- PbZn(SO4)2 in No. 148: r2SCAN meta-GGA distance to the next valence band 0.00 eV
- Ra2PCl in No. 166: r2SCAN+rVV10 distance to the next valence band 0.00 eV
- Sr5Sb2O2 in Ima2: r2SCAN+rVV10 distance to the next valence band 0.02 eV
- GeBr2 in No. 14: r2SCAN+rVV10 distance to the next valence band 0.00 eV
- Cs3As2Br6Cl3 in No. 164: r2SCAN+rVV10 distance to the next valence band 0.74 eV
- KMoO3F in No. 11: r2SCAN meta-GGA distance to the next valence band 0.00 eV
- BaAgScTe3 in P21/m: r2SCAN+rVV10 distance to the next valence band 0.11 eV
- Ba3Ti4Nb4O21 in C2/c: r2SCAN meta-GGA distance to the next valence band 0.00 eV
- BeGa2I4 in No. 8: r2SCAN+rVV10 distance to the next valence band 0.37 eV
- FrPaAs2 in R-3m: r2SCAN+rVV10 distance to the next valence band 0.19 eV
- AlTiTaO6 in No. 163: r2SCAN meta-GGA distance to the next valence band 0.09 eV
- C10H24Br6Ga2P2 in No. 2: r2SCAN+rVV10 distance to the next valence band 0.04 eV
- Tl2GeS3 in P-1: r2SCAN+rVV10 distance to the next valence band 0.01 eV
- C12H5Cl5 in No. 2: r2SCAN+rVV10 distance to the next valence band 0.03 eV
- Rb3NbPoSe3 in No. 160: r2SCAN+rVV10 distance to the next valence band 0.00 eV
- MgGaAlTe4 in No. 82: r2SCAN+rVV10 distance to the next valence band 0.00 eV
- C6H8ClN3O2 in No. 14: r2SCAN+rVV10 distance to the next valence band 0.00 eV
- MgTiSiO5 in P1: r2SCAN meta-GGA distance to the next valence band 0.03 eV
- RaTeO3 in No. 11: r2SCAN meta-GGA distance to the next valence band 0.00 eV
- BaGaBi in No. 156: r2SCAN+rVV10 distance to the next valence band 1.02 eV
- CsLiCaCl4 in P21/m: r2SCAN+rVV10 distance to the next valence band 0.18 eV
- ScSeCl in No. 131: r2SCAN+rVV10 distance to the next valence band 0.00 eV
- scheelite-type LiBiF4: r2SCAN meta-GGA distance to the next valence band 0.91 eV
- Zn3Ga2Se6 in No. 146: r2SCAN meta-GGA distance to the next valence band 0.03 eV
- K2Li2PbO4 in C2/m: r2SCAN meta-GGA distance to the next valence band 0.03 eV
- NaSi2BO6 in No. 15: r2SCAN meta-GGA distance to the next valence band 0.14 eV
- La17Al4Si9N33 in No. 216: r2SCAN meta-GGA distance to the next valence band 0.06 eV
- Y2SnI2 in No. 166: r2SCAN+rVV10 distance to the next valence band 0.00 eV
- Rb2ZnSnTe4 in No. 121: r2SCAN+rVV10 distance to the next valence band 0.00 eV
- Ag5SbS4Cl2 in No. 38: r2SCAN meta-GGA distance to the next valence band 0.01 eV
- Na3Cd2Cl7 in Cmc21: r2SCAN meta-GGA distance to the next valence band 0.00 eV
- CsScV2O7 in No. 5: r2SCAN meta-GGA distance to the next valence band 0.07 eV